First-principles data

We ran LAK on r2SCAN geometries on an O atom (bonded to 2 In and 2 Zn; 3.32 Å from the defect) at interstitial H (charge -1; as a hydroxyl; nearest metals Ga at 2.5 Å, Ga at 2.5 Å, Ga at 2.8 Å, Ga at 2.9 Å and In at 3.0 Å) in amorphous InGaZnO4 (remark: such values missed their lab check; a learned potential made the glass; metals trap two of the electrons, and in HSE06 such forms are almost never as stable as charge +1; includes a lasting rearrangement of the glass) and found that its quadrupole coupling C_Q of ¹⁷O is 2.00 MHz.